formula	space group	method	result	experimental value
NbSbO	P4/nmm	r²SCAN	energy of formation -1.23 eV per atom	-
zirconium diiodide	R-3, #148	HSE	calculated band gap 0.80 eV	ZrI2 (α (β-MoTe2 type), P21/m): band gap 0.1 eV (approximate, electrical)